Q: What does r2SCAN give for Zr5N2 (C2/c)?
A: The calculated bandgap energy is 0.00 eV.

Q: What does r2SCAN+rVV10 give for CrGeSe3 (P2_1/m)?
A: The calculated bandgap energy is 0.07 eV.

Task: estimate the HSE06 result for a random solid solution of GdV0.5Fe0.5O3 (Pnma).
Answer: calculated bandgap energy 2.14 eV

Task: estimate the HSE06 result for a random solid solution of TeS (S fraction 0.133) (P3_121).
Answer: calculated bandgap energy 0.75 eV